crystal	case	functional	d_NN(Be–Te) at q = +1 [angstrom]	off-centre displacement of the Be atom at charge +1 [angstrom]	d_NN(Be–Te) at q = 0 [angstrom]	off-centre displacement of the Be atom at charge 0 [angstrom]	d_NN(Be–Te) at q = -1 [angstrom]	off-centre displacement of the Be atom at charge -1 [angstrom]
2H-MoTe2	Be_Mo center	HSE06	2.49	1.34	2.53	1.22	2.53	1.34